a free-standing (001) film of 6 cation layers cut from polar orthorhombic (Pca21) ZrO2 (polar axis c, 1×2 cell, with 2 × (OH⁻ added on the positive face and H⁺ added on the negative face), doped with 1 Sr for Zr and 1 O vacancy per 53 Å² cell, dopants in the middle layers) was studied in r2SCAN+rVV10 (remark: not checked against measurements), where its average bond-vector distortion on doping, cation layer 1 counted from the P⁺ face equals 0.03 Å, its average bond-vector distortion on doping, cation layer 2 counted from the P⁺ face equals 0.05 Å, its average bond-vector distortion on doping, cation layer 3 counted from the P⁺ face equals 0.19 Å, its average bond-vector distortion on doping, cation layer 4 counted from the P⁺ face equals 0.40 Å, its average bond-vector distortion on doping, cation layer 5 counted from the P⁺ face equals 0.52 Å and its average bond-vector distortion on doping, cation layer 6 counted from the P⁺ face equals 0.48 Å.
Within r2SCAN+rVV10, a free-standing (111) film of 6 cation layers cut from polar orthorhombic (Pca21) HfO2 (polar axis c, 1×2 cell, with 2 × (OH⁻ added on the positive face and H⁺ added on the negative face), doped with 1 Si for Hf per 90 Å² cell, dopants in the outermost cation layer at the polarization's negative face) (remark: not checked against measurements) is found to have an average bond-vector distortion on doping, cation layer 1 counted from the P⁺ face of 0.00 Å, an average bond-vector distortion on doping, cation layer 2 counted from the P⁺ face of 0.00 Å, an average bond-vector distortion on doping, cation layer 3 counted from the P⁺ face of 0.01 Å, an average bond-vector distortion on doping, cation layer 4 counted from the P⁺ face of 0.02 Å, an average bond-vector distortion on doping, cation layer 5 counted from the P⁺ face of 0.10 Å and an average bond-vector distortion on doping, cation layer 6 counted from the P⁺ face of 0.29 Å.
an antipolar Pbca HfO$_2$ (001) slab in vacuum (6 cation layers) (indexed on a 10.0 × 5.2 × 5.0 Å cell, clean surfaces, 1 La substituting for Hf and 1 interstitial H per 52 Å² cell, dopants in the surface cation layer) was studied in r2SCAN+rVV10 (remark: not checked against measurements), where its mean Δ bond vector, doped vs undoped, in cation layer 1 from the dopant-side face equals 0.24 Å, its mean Δ bond vector, doped vs undoped, in cation layer 2 from the dopant-side face equals 0.06 Å, its mean Δ bond vector, doped vs undoped, in cation layer 3 from the dopant-side face equals 0.02 Å, its mean Δ bond vector, doped vs undoped, in cation layer 4 from the dopant-side face equals 0.01 Å, its mean Δ bond vector, doped vs undoped, in cation layer 5 from the dopant-side face equals 0.00 Å and its mean Δ bond vector, doped vs undoped, in cation layer 6 from the dopant-side face equals 0.00 Å.
a substrate-free ZrO$_2$ film 6 cation layers thick, cut parallel to the (101) plane of the tetragonal P42/nmc crystal (indexed on a 3.6 × 3.6 × 5.2 Å cell, clean surfaces, 1 Ge substituting for Zr per 45 Å² cell, dopants in the subsurface cation layer) was studied in r2SCAN+rVV10 (remark: not checked against measurements), where its mean Δ bond vector, doped vs undoped, in cation layer 1 from the dopant-side face equals 0.21 Å, its mean Δ bond vector, doped vs undoped, in cation layer 2 from the dopant-side face equals 0.25 Å, its mean Δ bond vector, doped vs undoped, in cation layer 3 from the dopant-side face equals 0.16 Å, its mean Δ bond vector, doped vs undoped, in cation layer 4 from the dopant-side face equals 0.06 Å, its mean Δ bond vector, doped vs undoped, in cation layer 5 from the dopant-side face equals 0.03 Å and its mean Δ bond vector, doped vs undoped, in cation layer 6 from the dopant-side face equals 0.03 Å.
Within r2SCAN+rVV10, a slab model of the orthorhombic Pca21 Hf$_{0.5}$Zr$_{0.5}$O$_2$ (100) surface (free-standing, 6 cation layers) (polar axis c, Hf and Zr in alternate planes, 1×2 cell, bare, doped with 1 N for O and 1 F for O per 51 Å² cell, dopants in the middle layers) (remark: not checked against measurements; the doped film is only metastable) is found to have a mean bond-vector displacement upon doping in cation plane 1, counted from the undoped film's higher-vacuum-level face of 0.04 Å, a mean bond-vector displacement upon doping in cation plane 2, counted from the undoped film's higher-vacuum-level face of 0.07 Å, a mean bond-vector displacement upon doping in cation plane 3, counted from the undoped film's higher-vacuum-level face of 0.13 Å, a mean bond-vector displacement upon doping in cation plane 4, counted from the undoped film's higher-vacuum-level face of 0.06 Å, a mean bond-vector displacement upon doping in cation plane 5, counted from the undoped film's higher-vacuum-level face of 0.03 Å and a mean bond-vector displacement upon doping in cation plane 6, counted from the undoped film's higher-vacuum-level face of 0.02 Å.